Computed values

MoWTiTa in Pmmn, uniaxial [100] strain of +3%, laterally clamped by r²SCAN → mean distance to the nearest neighbour 2.742 Å, shortest distance from Ta to its first shell of neighbours 2.766 Å, longest distance from Ta to its first shell of neighbours 2.829 Å
FeI2, free-standing 2D crystal, +1% equibiaxial in-plane strain by GGA-PBE (remark: not the ground state) → mean distance to the nearest neighbour 2.837 Å, height between the outermost atoms 3.196 Å, shortest distance from Fe to its first shell of neighbours 2.837 Å, longest distance from Fe to its first shell of neighbours 2.837 Å
SnCdCu2O4 in P-3m1, under biaxial strain of +1.6% in the (11-20) plane, other dimensions fixed by r²SCAN → mean distance to the nearest neighbour 1.925 Å, shortest distance from Sn to its first shell of neighbours 2.225 Å, longest distance from Sn to its first shell of neighbours 2.241 Å
SnTiPb2O6 in Amm2, under +6.75% shear between [001] and [010] by GGA-PBE → mean distance to the nearest neighbour 2.048 Å, shortest distance from Ti to its first shell of neighbours 1.779 Å, longest distance from Ti to its first shell of neighbours 2.036 Å
SnPtS4, sheet, +3.6% biaxial strain in its plane by GGA-PBEsol → mean distance to the nearest neighbour 2.434 Å, height between the outermost atoms 2.678 Å, shortest distance from Pt to its first shell of neighbours 2.392 Å, longest distance from Pt to its first shell of neighbours 2.413 Å
Sc2YN3 in C2/m, on the lattice of Sc2InN3 by GGA-PBEsol → mean distance to the nearest neighbour 2.228 Å, mean distance from the Y site to its 6 nearest neighbours 2.306 Å
CaCN2 in R-3m, under +3% shear between [0001] and [1-100] by GGA-PBE → mean distance to the nearest neighbour 1.548 Å, shortest distance from Ca to its first shell of neighbours 2.482 Å, longest distance from Ca to its first shell of neighbours 2.483 Å
GaNaSSe, free-standing 2D crystal, keeping the InGaSSe lattice by GGA-PBE → mean distance to the nearest neighbour 2.596 Å, height between the outermost atoms 5.794 Å, mean distance from the Na site to its 4 nearest neighbours 2.790 Å
Ga3AlAs2Bi2 in P3m1, on the lattice of Ga3AlAs2Sb2 by GGA-PBE → mean distance to the nearest neighbour 2.530 Å, mean distance from the Bi site to its 4 nearest neighbours 2.679 Å
ordered Al0.75Ga0.25N in P3m1, under +4.5% shear between [1-100] and [0001] by GGA-PBE → mean distance to the nearest neighbour 1.909 Å, shortest distance from N to its first shell of neighbours 1.900 Å, longest distance from N to its first shell of neighbours 1.989 Å
BiSbSe3, free-standing 2D crystal, +2% equibiaxial in-plane strain by GGA-PBEsol → mean distance to the nearest neighbour 2.862 Å, height between the outermost atoms 6.772 Å, shortest distance from Se to its first shell of neighbours 2.807 Å, longest distance from Se to its first shell of neighbours 3.060 Å
PdCo in R-3m, uniaxial [0001] strain of +2%, laterally clamped by GGA-PBEsol → mean distance to the nearest neighbour 2.637 Å, shortest distance from Pd to its first shell of neighbours 2.637 Å, longest distance from Pd to its first shell of neighbours 2.639 Å
Nb5ZrCN5 in P3m1, uniaxial [11-20] strain of +3%, laterally clamped by r²SCAN → mean distance to the nearest neighbour 2.206 Å, shortest distance from Nb to its first shell of neighbours 2.164 Å, longest distance from Nb to its first shell of neighbours 2.318 Å
GeSSe in P3m1, keeping the SnSSe lattice by PBE+D3(BJ) → mean distance to the nearest neighbour 2.571 Å, mean distance from the Ge site to its 6 nearest neighbours 2.575 Å
ordered Ge1.5Si1.5N4 in Pm, uniaxial [001] strain of +1%, laterally clamped by GGA-PBEsol → mean distance to the nearest neighbour 1.774 Å, shortest distance from Ge to its first shell of neighbours 1.824 Å, longest distance from Ge to its first shell of neighbours 1.887 Å
Sc2SeTe2, free-standing 2D crystal by GGA-PBEsol → mean distance to the nearest neighbour 2.762 Å, height between the outermost atoms 6.637 Å, lattice constant a 4.001 Å, mean distance from the Sc site to its 6 nearest neighbours 2.854 Å
CdBr2, free-standing 2D crystal by GGA-PBEsol → mean distance to the nearest neighbour 2.774 Å, height between the outermost atoms 3.119 Å, lattice constant a 3.973 Å, mean distance from the Br site to its 3 nearest neighbours 2.774 Å
In8Te3Se3S2 in P3m1, under +2.4% shear between [11-20] and [0001] by PBE+D3(BJ) → mean distance to the nearest neighbour 2.701 Å, shortest distance from Se to its first shell of neighbours 2.675 Å, longest distance from Se to its first shell of neighbours 2.680 Å
WMo3S3Se5 in P3m1, +2.4% biaxial strain in the (0001) plane, other dimensions held by PBE+D3(BJ) → mean distance to the nearest neighbour 2.485 Å, shortest distance from S to its first shell of neighbours 2.428 Å, longest distance from S to its first shell of neighbours 2.434 Å
AlCu in R-3m, +2.4% uniaxial strain along [0001], other dimensions held by GGA-PBEsol → mean distance to the nearest neighbour 2.620 Å, shortest distance from Al to its first shell of neighbours 2.620 Å, longest distance from Al to its first shell of neighbours 2.750 Å
CdCa3O4 in Cmmm, uniaxial [100] strain of -1.5%, laterally clamped by GGA-PBEsol → mean distance to the nearest neighbour 2.349 Å, shortest distance from Ca to its first shell of neighbours 2.338 Å, longest distance from Ca to its first shell of neighbours 2.378 Å
Pt2LaSi in R-3m, uniaxial [11-20] strain of +2%, laterally clamped by GGA-PBEsol → mean distance to the nearest neighbour 2.656 Å, shortest distance from La to its first shell of neighbours 3.128 Å, longest distance from La to its first shell of neighbours 3.586 Å
WZrK2O6 in P4/mmm, under +1.5% shear between [110] and [001] by r²SCAN → mean distance to the nearest neighbour 2.129 Å, shortest distance from O to its first shell of neighbours 1.862 Å, longest distance from O to its first shell of neighbours 2.017 Å
HgCd2S3 in P3m1, under biaxial strain of +2% in the (0001) plane, other dimensions fixed by GGA-PBE → mean distance to the nearest neighbour 2.603 Å, shortest distance from Cd to its first shell of neighbours 2.595 Å, longest distance from Cd to its first shell of neighbours 2.612 Å
ordered GaP0.5Sb0.5 in R-3m, keeping the In2PSb lattice by GGA-PBE → mean distance to the nearest neighbour 2.822 Å, mean distance from the Ga site to its 6 nearest neighbours 2.952 Å
cubic TiSrO3, under biaxial strain of +2.4% in the (001) plane, other dimensions fixed by GGA-PBE → mean distance to the nearest neighbour 2.159 Å, shortest distance from Ti to its first shell of neighbours 1.971 Å, longest distance from Ti to its first shell of neighbours 2.018 Å
HfTe2 in P-3m1, under biaxial strain of +3.6% in the (0001) plane, other dimensions fixed by PBE+D3(BJ) → mean distance to the nearest neighbour 2.899 Å, shortest distance from Hf to its first shell of neighbours 2.899 Å, longest distance from Hf to its first shell of neighbours 2.899 Å
GaAuFe2 in P4/mmm, keeping the Re2AuGa lattice by GGA-PBEsol → mean distance to the nearest neighbour 2.642 Å, mean distance from the Fe site to its 13 nearest neighbours 2.810 Å
MoInCsS4 in F-43m, keeping the CsLiMoS4 lattice by r²SCAN → mean distance to the nearest neighbour 2.501 Å, mean distance from the In site to its 4 nearest neighbours 2.345 Å
AlGa2ScO6 in R3, under +3% shear between [0001] and [11-20] by GGA-PBE → mean distance to the nearest neighbour 1.940 Å, shortest distance from Sc to its first shell of neighbours 2.035 Å, longest distance from Sc to its first shell of neighbours 2.224 Å
ZnMg5O6 in P2/m, under +1.5% shear between [001] and [100] by GGA-PBE → mean distance to the nearest neighbour 2.119 Å, shortest distance from Mg to its first shell of neighbours 2.106 Å, longest distance from Mg to its first shell of neighbours 2.152 Å
ordered HgS0.75Se0.25 in C2/m, keeping the Pb4S3Se lattice by r²SCAN → mean distance to the nearest neighbour 2.702 Å, mean distance from the Hg site to its 6 nearest neighbours 3.029 Å